Calculated properties

formula & space group & case & functional & remark & result \\
\hline
Ca$_{4}$PBr$_{5}$ & C2/m & - & MACE-MPA-0 (machine-learned potential) & - & B$_{0}$ 18 GPa \\
MgCd$_{2}$HgS$_{4}$ & I$\bar{4}$2m & P on the S site (PS), sublattice concentration 1/16 & r2SCAN+D3(BJ)-ATM & doubtful: it includes the strain energy of another functional's geometry & ΔE$_{sub}$ 2.69 eV \\